Computed values

## α-In$_2$Se$_3$-type In$_2$SeTe$_2$ QL, atomic order Te-In-Se-In-Te (bottom first), coherent P → −P switching at fixed lattice parameters, from the state with the 4-fold metal below and 6-fold above, s the all-atom path length
r2SCAN+rVV10 results
remark: not checked against measurements
ΔE at s = 2.03 Å: 101.8 meV per 5-atom cell
ΔE at s = 2.34 Å: 104.4 meV per 5-atom cell